formula, case, method, "near-Fermi-level density of states (DOS, window half-width ≈ 0.2 eV) [states/eV per atom]"
C15 Cr2Nb, "+2% [110] uniaxial strain, lateral dimensions fixed", DFT-LDA, 1.238